First-principles data

Within RPBE ΔSCF on r2SCAN+rVV10 geometries, a C atom (bonded to O and Ni; one of 4 alike) of gaseous tetracarbonylnickel (Ni(CO)4) (free molecule) (remark: its lab check passed, but lacked some of these elements) is found to have a binding energy E$_{b}$ of the carbon 1s level with respect to the vacuum level on a scale anchored to one measured peak of 293.67 eV and a C 1s binding energy shift relative to C bonded to 4 H in gas-phase CH$_{4}$ of 2.83 eV.
the aqueous conversion of [Ni(C2H7NO)2(H2O)2]²⁺ (octahedral, triplet, ligand bound by 2 alcohol OH and 2 amine N, protonated at coordinated alcohol O ×2) to [Ni(C2H7NO)2(H2O)3]²⁺ (octahedral, triplet, ligand bound by 2 alcohol OH and 1 amine N, protonated at coordinated alcohol O ×2) (balanced by liquid water; ligand, in any protonation state: ethanolamine) was studied in ωB97M-V/SMD//B3LYP-D4 with no outer waters (remark: not checked against measurements), where its Gibbs energy change under standard-state conditions at 25 °C equals 34.0 kJ mol⁻¹.
Ga single atom on defective free-standing 1H-WS$_{2}$ monolayer with a four-atom vacancy (1 W + 3 neighbouring S) cut from the upper side (adsorbed from below) was studied in r2SCAN+rVV10 (remark: this method missed its lab check), where its z − z$_{mid}$, with z$_{mid}$ the mid-plane of the sheet equals -2.78 Å.
Within a collision-limit estimate on PBE0-D3(BJ), the gas-phase reaction AlCl2(NSi2H6) → AlCl2 + NSi2H6 (NSi2H6: disilylamido) (remark: not checked against measurements) is found to have an upper-bound log10 k(p→∞) at 200 °C, with k in s⁻¹ of -29.5, an upper-bound log10 k(p→∞) at 300 °C, with k in s⁻¹ of -21.0 and an upper-bound log10 k(p→∞) at 400 °C, with k in s⁻¹ of -15.0.
The lithium-vacancy pair (Li$_{\mathrm{i}}$–V$_{\mathrm{Si}}$) in alpha-quartz SiO$_{2}$ (space group P3$_{2}$21) (charge -2, spin 1/2, about C1 symmetry, nucleus: O with 1 Si at 1.60 Å and 1 Li at 1.89 Å, with the most spin) was studied in r2SCAN on HSE06 geometries (remark: HSE06, which gave the structure, may spread the hole too far), where its nuclear quadrupole coupling constant of ¹⁷O equals -9.52 MHz and its local spin population from Voronoi analysis equals 0.596 electrons.
Within DFT-r2SCAN, interstitial C at the metastable form of the coincidence interface of Al3Sc(111) with N-terminated wurtzite AlN(000-1) (most stable interstitial site, one solute atom per 1.16 nm², matched at 4:13 surface cells, rotated by 13.9°, AlN strained by 3.2% and 3.2%) (remark: not checked against measurements; an idealized interface, with no sites tried inside the AlN; the clean interface may be only metastable) is found to have an E$_{segr}$ vs interstitial solute in bulk Al$_{3}$Sc (<0 = bound) of -1.68 eV.
Within r2SCAN+rVV10, Al$_{0.75}$Sc$_{0.25}$N:Si with compensating cation vacancies, layered hexagonal with the layers fixed flat, cation-site fractions 12.5% Si and 4.17% vacant (zero pressure, one Al$_{28}$Sc$_{12}$Si$_{6}$N$_{48}$ SQS) is found to have an effective coordination number around N of 4.0 and an average bond length of N of 1.947 Å.
The etch step *Pt + *Br → PtBr(g) (the Pt is an adatom, and takes Br from the terrace) on Pt(111) with 0.9×10¹⁴ cm⁻² Br adsorbed on the terrace (1.07 nm² slab cell) was studied in r2SCAN+rVV10 (remark: not checked against measurements; another form of the site takes a further ligand with no barrier; its electronic state is in doubt; the saddle may be that of another motion), where its kinetic barrier equals 0.29 eV and its energy barrier of the back reaction from the adsorbed products equals 0.60 eV.
The band of the bend of SH bonded to Zn (mixed with the bend of SH bonded to three Zn; one mode per cell) on H$_{2}$S/zb-ZnS(110) (one molecule per top-layer Zn, 1/3 dissociated into SH and H) (1.2 nm² per periodic cell) was studied in r2SCAN+rVV10 (remark: not checked against measurements), where its per-cell infrared absorption intensity for light polarized normal to the surface equals 4.2 km/mol.
Within DFT-HSE06, V_O near the interface of an amorphous Al$_{2}$O$_{3}$ layer on bixbyite In$_{2}$O$_{3}$(001) (1.9 Å into the amorphous Al2O3 from interface 2, total charge 0, reaction: the O vacancy + H2 → 2 H on its cations) (remark: one path at one site in one model; may include a change elsewhere in the stack; not checked against measurements) is found to have a formation energy of the final state from the neutral site and gas-phase H$_{2}$ of -0.80 eV.
Within DFT-r2SCAN, an iridium substitutional on gallium (Ir$_{\mathrm{Ga}}$) in hexagonal GaN is found to have an iridium Bader net charge at a total defect charge of +2 of 1.32 e, an iridium Bader net charge at a total defect charge of +1 of 1.11 e, an iridium Bader net charge at a total defect charge of 0 of 0.87 e and an iridium Bader net charge at a total defect charge of -1 of 0.59 e.
the reaction NiCp(NO)(g) + 2 SiH3CH3(g) → NiSi2(s) + CpH(g) + HCHO(g) + 3/2 H2(g) + CH3(g) + NH3(g) was studied in optB88-vdW//rev-vdW-DF2 (remark: this method missed its lab check, putting depositions too far uphill), where its reaction energy (electronic) equals -0.08 eV, its thermodynamic driving force as ΔG of reaction at 200 °C, each gas at 1 bar equals -1.58 eV, its thermodynamic driving force as ΔG of reaction at 300 °C, each gas at 1 bar equals -1.89 eV and its thermodynamic driving force as ΔG of reaction at 400 °C, each gas at 1 bar equals -2.20 eV.